Compound	Symmetry	System	Method	Result
tetragonal ordered Ga₀.₄Al₀.₆N	I4/mmm	under +2.4% shear between [110] and [001]	r²SCAN	average distance from each atom to its closest neighbor 2.035 Å; distance from gallium to the closest atom in its first coordination shell 2.058 Å; longest Ga bond length in the first coordination shell 2.082 Å
monoclinic gold manganese oxide AuMnO₂	C2/m	constrained to the AgMnO₂ lattice	r²SCAN	average distance from each atom to its closest neighbor 1.971 Å; ⟨dNN⟩ (Au site, 2-fold coordination) 2.078 Å
cubic Li-Pd-Al compound Li₂PdAl	F-43m	constrained to the Li₂PdIn lattice	PBEsol	average distance from each atom to its closest neighbor 2.732 Å; ⟨dNN⟩ (Al site, 8-fold coordination) 2.732 Å
rock-salt indium(II) telluride	-	under +1.5% shear between [001] and [110]	r²SCAN	average distance from each atom to its closest neighbor 3.114 Å; distance from tellurium to the closest atom in its first coordination shell 3.114 Å; longest Te bond length in the first coordination shell 3.114 Å
L10 iron platinum	-	uniaxially strained by +3% along [100], zero transverse strain	r²SCAN	average distance from each atom to its closest neighbor 2.707 Å; distance from iron to the closest atom in its first coordination shell 2.707 Å; longest Fe bond length in the first coordination shell 2.812 Å
trigonal strontium calcium oxide Sr₂CaO₃	P-3m1	+1% biaxial strain in (0001), no Poisson relaxation	r²SCAN	average distance from each atom to its closest neighbor 2.528 Å; distance from calcium to the closest atom in its first coordination shell 2.483 Å; longest Ca bond length in the first coordination shell 2.483 Å
ZrHf3Al2C2	P3m1	on the lattice of ZrNb3Al2C2	r²SCAN	average distance from each atom to its closest neighbor 2.383 Å; ⟨dNN⟩ (Hf site, 3-fold coordination) 2.207 Å
CuInGe	F-43m	on the lattice of LiInGe	r²SCAN	average distance from each atom to its closest neighbor 2.733 Å; ⟨dNN⟩ (Cu site, 4-fold coordination) 2.733 Å
Zn2Al	C2/m	on the lattice of Au2Al	r²SCAN	average distance from each atom to its closest neighbor 2.731 Å; ⟨dNN⟩ (Zn site, 12-fold coordination) 2.927 Å
tetragonal calcium iridium ruthenium germanide CaIrRuGe₂	I-4m2	constrained to the CaCoRuGe₂ lattice	r²SCAN	average distance from each atom to its closest neighbor 2.559 Å; ⟨dNN⟩ (Ir site, 4-fold coordination) 2.408 Å
orthorhombic Cs₂La₂ZnCdSe₆	Amm2	constrained to the Cs₂La₂ZnCdTe₆ lattice	r²SCAN	average distance from each atom to its closest neighbor 2.901 Å; average distance from the Se site to its first coordination shell 2.769 Å
rhombohedral InBNAs	R3m	under +1.5% shear between [1-100] and [0001]	r²SCAN	average distance from each atom to its closest neighbor 1.837 Å; distance from indium to the closest atom in its first coordination shell 2.170 Å; longest In bond length in the first coordination shell 2.174 Å
SnHfV2S8	P2/m	on the lattice of SnHfNb2S8	rVV10	average distance from each atom to its closest neighbor 2.464 Å; ⟨dNN⟩ (V site, 6-fold coordination) 2.444 Å
Ta2GeSi3	P4/nmm	on the lattice of W2GeSi3	r²SCAN	average distance from each atom to its closest neighbor 2.611 Å; ⟨dNN⟩ (Ta site, 10-fold coordination) 2.641 Å
triclinic Mo₃Se₃S₂Te	P1	constrained to the Hf₃Se₃S₂Te lattice	r2SCAN+rVV10	average distance from each atom to its closest neighbor 2.471 Å; ⟨dNN⟩ (Mo site, 6-fold coordination) 2.613 Å
hexagonal hafnium indium nitride Hf₂InN	P6₃/mmc	+3% biaxial strain in (11-20), no Poisson relaxation	r²SCAN	average distance from each atom to its closest neighbor 2.490 Å; distance from hafnium to the closest atom in its first coordination shell 2.263 Å; longest Hf bond length in the first coordination shell 2.306 Å
trigonal ordered Sn₁.₅Si₁.₅Pb	P3m1	constrained to the Sn₃Ge₂Si₃ lattice	r²SCAN	average distance from each atom to its closest neighbor 2.504 Å; ⟨dNN⟩ (Pb site, 4-fold coordination) 2.578 Å
hexagonal Ni₆GeSi₂	P-6	constrained to the Pd₆GeSi₂ lattice	r²SCAN	average distance from each atom to its closest neighbor 2.417 Å; average distance from the Ni site to its first coordination shell 2.683 Å
Ge3Si5	R3m	on the lattice of Sn3Si5	r²SCAN	average distance from each atom to its closest neighbor 2.532 Å; ⟨dNN⟩ (Ge site, 4-fold coordination) 2.553 Å
akimotoite (magnesium metasilicate)	-	under +6.75% shear between [11-20] and [0001]	HSE06	average distance from each atom to its closest neighbor 1.796 Å; distance from silicon to the closest atom in its first coordination shell 1.756 Å; longest Si bond length in the first coordination shell 1.857 Å
hexagonal cobalt silicide Co₃Si	P6₃/mmc	+3% biaxial strain in (10-10), no Poisson relaxation	r²SCAN	average distance from each atom to its closest neighbor 2.458 Å; distance from cobalt to the closest atom in its first coordination shell 2.457 Å; longest Co bond length in the first coordination shell 2.520 Å
monoclinic Zr-Au-Fe-Co compound Zr₃Au₆Fe₂Co	C2/m	constrained to the Zr₃Ir₆Fe₂Co lattice	PBEsol	average distance from each atom to its closest neighbor 2.719 Å; ⟨dNN⟩ (Au site, 12-fold coordination) 2.742 Å
monoclinic HgSnSTe	C2/m	constrained to the PbSnSTe lattice	r²SCAN	average distance from each atom to its closest neighbor 2.814 Å; ⟨dNN⟩ (Hg site, 6-fold coordination) 3.182 Å
wurtzite GaN	P63mc	+2.4% uniaxial strain along [1-100], other dimensions held	r²SCAN	average distance from each atom to its closest neighbor 1.964 Å; distance from nitrogen to the closest atom in its first coordination shell 1.964 Å; longest N bond length in the first coordination shell 1.973 Å
cubic Y-La-In-Sn compound YLaInSn	F-43m	constrained to the CaLaInSn lattice	r²SCAN	average distance from each atom to its closest neighbor 3.382 Å; ⟨dNN⟩ (Y site, 8-fold coordination) 3.382 Å
A-lanthanum sesquioxide	-	under +1.2% shear between [0001] and [11-20]	r²SCAN	average distance from each atom to its closest neighbor 2.431 Å; distance from lanthanum to the closest atom in its first coordination shell 2.363 Å; longest La bond length in the first coordination shell 2.744 Å
rhombohedral ordered In₀.₅Ga₁.₅O₃	R-3	constrained to the InAl₃O₆ lattice	r²SCAN	average distance from each atom to its closest neighbor 1.885 Å; ⟨dNN⟩ (Ga site, 6-fold coordination) 1.978 Å
tetragonal ordered Mg₀.₂₅Zn₀.₇₅O	I-42m	uniaxially strained by +1% along [100], zero transverse strain	r²SCAN	average distance from each atom to its closest neighbor 1.973 Å; distance from magnesium to the closest atom in its first coordination shell 1.967 Å; longest Mg bond length in the first coordination shell 1.967 Å
hexagonal chromium aluminum boride Cr₂AlB	P6₃/mmc	uniaxially strained by +1.6% along [11-20], zero transverse strain	r²SCAN	average distance from each atom to its closest neighbor 2.160 Å; distance from chromium to the closest atom in its first coordination shell 2.003 Å; longest Cr bond length in the first coordination shell 2.014 Å
Cs2La2SSe3	P3m1	+1.5% biaxial strain in the (0001) plane, other dimensions held	r²SCAN	average distance from each atom to its closest neighbor 3.186 Å; distance from lanthanum to the closest atom in its first coordination shell 2.972 Å; longest La bond length in the first coordination shell 3.063 Å
monoclinic Pb₄Hg₂Se₂TeS₃	C2	constrained to the Cd₄Hg₂Se₂TeS₃ lattice	PBEsol	average distance from each atom to its closest neighbor 2.685 Å; ⟨dNN⟩ (Pb site, 4-fold coordination) 2.928 Å
cubic RhAsTe	P2₁3	constrained to the RhAsSe lattice	r²SCAN	average distance from each atom to its closest neighbor 2.460 Å; ⟨dNN⟩ (Te site, 4-fold coordination) 2.542 Å